Computed values

At the r²SCAN level, orthorhombic TaNiOs2 in No. 62 shows a volume per atom of 14.0 Å³ per atom.